Calculated properties

Ba2SrSeO6 (space group Fm-3m) by r2SCAN → energy of formation -2.36 eV per atom
LuRuIn5 (space group P4/mmm) by r2SCAN → energy of formation -0.33 eV per atom
BaLaZn3In (space group P3m1) by HSE06 → energy of formation -0.40 eV per atom
La3O2S (space group P-3m1) by MACE-MPA-0 (machine-learned potential) → energy of formation -2.65 eV per atom
SrSbNO2 (space group Ima2) by HSE06 → energy of formation -1.31 eV per atom
RbYIn2I6 (space group R3) by LDA (remark: doubtful: it includes the strain energy of another functional's geometry) → energy of formation -1.27 eV per atom
Sr2IrRhN2 (space group Pmmm) by HSE06 → energy of formation -0.57 eV per atom
WFe2Ni (space group I4/mmm) by LDA (remark: doubtful: it includes the strain energy of another functional's geometry) → energy of formation 0.01 eV per atom
Y2Ru4Ge2AsP (space group Amm2) by PET-OMAD-S (machine-learned potential) → energy of formation -0.83 eV per atom
Sr2HgO3 (space group R-3m) by PBEsol → energy of formation -2.11 eV per atom
RuWCN (space group Amm2) by SevenNet-0 (machine-learned potential) → energy of formation 0.16 eV per atom
ZrAgSn (space group P63mc) by LAK → energy of formation -0.16 eV per atom